First-principles data

| Formula | Space group | Case | Theory | Remark | Result |
|---|---|---|---|---|---|
| GaP | - | native P interstitial (Pᵢ), charge -1, atom: P with 1 P at 2.12 Å and 2 Ga at 2.25 to 2.29 Å, part of the defect | r2SCAN | - | net Bader charge on P in the ground state -0.59 e; Bader charge difference Δq of P (defective minus pristine crystal) 0.21 e |
| gaseous trimethoxyphosphine (P(OMe)3) | - | P atom (bonded to 3 O), single molecule in vacuum | r2SCAN on r2SCAN+rVV10 geometries | - | net Bader charge of the phosphorus atom in the ground state 2.27 e; net Bader charge of the core-ionized phosphorus atom, core-hole charge included 2.25 e |
| zincblende SiGe | - | P–H complex (P_Ge–Hᵢ), an ordered alloy, charge 0, atom: P with 3 Si at 2.31 Å, part of the defect | r2SCAN | - | net Bader charge on P in the ground state -1.38 e |
| 4H-SiC | - | P–H complex (P_C–Hᵢ), 4H polytype, charge 0, on the C site with 4 Si at 1.89 Å, atom: P with 4 Si at 2.14 to 2.23 Å, part of the defect | r2SCAN | - | net Bader charge on P in the ground state -2.01 e |
| GaN | - | P–Ga complex (P_N–Gaᵢ), charge +1, atom: P with 5 Ga at 2.24 to 2.32 Å, part of the defect | r2SCAN | - | net Bader charge on P in the ground state -1.11 e |
| bare Rh(111) surface | - | P atom (bonded to 3 Rh of the surface) of reacted PCl3 (split into P (on Rh) and 3 × Cl (on Rh)), coverage = 1.01/nm2 | r2SCAN on r2SCAN+rVV10 geometries | other products may be lower | net Bader charge of the phosphorus atom in the ground state 0.23 e; net Bader charge of the core-ionized phosphorus atom, core-hole charge included -0.21 e; adsorbate's uptake of Bader electrons in response to core ionisation (overstates the charge transfer) 1.44 |
| sinoite (Si₂N₂O) | - | F–P complex (FO–PSi), charge 0, atom: P with 3 N at 1.73 to 1.76 Å, part of the defect | r2SCAN | - | net Bader charge on P in the ground state 2.03 e |
| β-Si₃N₄ | - | P–vacancy complex (PSi–VN), charge 0, on the N site with 3 Si at 1.73 to 1.74 Å, atom: P with 3 N at 1.71 to 1.72 Å, part of the defect | r2SCAN | the vacancy's electrons may be shared out unevenly | net Bader charge on P in the ground state 2.09 e |
| beta-Ga2O3 | C2/m | P on O's site, charge -1, on the O site with 3 Ga at 1.84 to 1.94 Å, atom: P with 5 Ga at 2.19 to 2.72 Å and 4 O at 2.82 Å, part of the defect | r2SCAN | - | net Bader charge on P in the ground state -0.98 e |
| (0001) face of ruthenium with 25% of its hcp hollows filled by oxygen in a 2×2 superstructure | - | P atom (in ClP; bonded to Cl, and to O and 2 Ru of the surface) of reacted PCl3 (split into ClP (on O and Ru) and 2 × Cl (on Ru)), coverage = 0.99/nm2 | r2SCAN on r2SCAN+rVV10 geometries | other products may be lower | net Bader charge of the phosphorus atom in the ground state 1.43 e; net Bader charge of the core-ionized phosphorus atom, core-hole charge included 0.83 e; adsorbate's uptake of Bader electrons in response to core ionisation (overstates the charge transfer) 1.32 |
| zinc-blende InP | F-43m | vacancy of In, charge -3 | r2SCAN | - | average Bader charge of 4 P atoms 2.2 Å from the defect center -0.66 e; average Bader charge of 12 In atoms 4.0 Å from the defect center 0.79 e |
| TiSi2 | Fddd | interstitial P, another low site, P takes a site of Si and pushes that atom out, P next to 5 Si and 5 Ti, host Si displaced off the lattice sites, 0.21 Å from the nearest ideal Si site | r2SCAN | - | P Bader charge -1.30 e; V_Bader(P) 17.5 Å^3 |